Simulation summary

HISS predicts that In on Hf's site near the interface of amorphous HfO2 on amorphous InGa3Zn2O8 (2.2 Å into the amorphous HfO2 from interface 2, at a site bonded to 6 O) (remark: one site in one model; a metastable level in HSE06; involves a charge at which the stack's own anions bond to each other; the same calculation in HSE06 missed its lab check) has an ε(+1/0) − E_VBM, a-InGa3Zn2O8 of 1.95 eV.